BaSrAg$_{2}$P$_{2}$ (space group P$\bar{3}$m1) by PET-MAD-S 1.6 (machine-learned potential) → E$_{form}$ -0.90 eV/atom
Mg2Hf2Pd (space group I4/mmm) by optB88-vdW → density of states within about 0.2 eV of the Fermi energy 0.973 states/eV per atom